DFT results

ωB97X-D3(BJ) run on gaseous [CuCl]2, name: copper monochloride dimer finished: Cu-Cu distance = 2.412 Å, shortest Cu-Cl distance = 2.263 Å
r2SCAN meta-GGA run on Al (space group Fm-3m), Cu-Cu pair (Cu on Al's site), 108-site supercell finished: Cu-Cu distance (in the most stable configuration found) = 2.89 Å
ωB97X-D3(BJ) run on gaseous [(CuCl)2]⁻, doublet, rearranged, anion of: copper monochloride dimer finished: Cu-Cu distance = 2.661 Å, shortest Cu-Cl distance = 2.138 Å
ωB97X-D3(BJ) run on gaseous [CuH]2, name: copper monohydride dimer finished: Cu-Cu distance = 2.383 Å, shortest Cu-H distance = 1.528 Å